Computed values

Crystal; Symmetry; System; Method; Lowering of the step energy by relaxation (per period) [meV]; Number of missing neighbours per period (within 2.53 Å, beyond the terraces'); Step period [Å]; Step height [Å]
cubic N1 Ti1; Fm-3m, no. 225; close-packed ledge of type B (triangular microfacet) on the (111) surface, Ti-terminated,, unreconstructed, one layer high, from the vicinal (331) surface with terraces 6.0 Å wide, second lowest-energy edge termination in PBEsol at midway chemical potentials, whose least coordinated atom is Ti with 2 neighbours, with 0.33 fewer N atoms per period than the crystal and its terraces would have; PBEsol; 152; 2; 2.98; 2.43